Th2Al2C3 (Pnnm), (010) surface, 17.3 Å film / optPBE-vdW (remark: doubtful: it includes the strain energy of another functional's geometry) / E$_{surf}$: 2.18 J m⁻²
CsYCdBr$_{6}$ (No. 149) / HSE06 (remark: doubtful) / reciprocal of the direction-averaged inverse hole effective mass: 5.035 m_e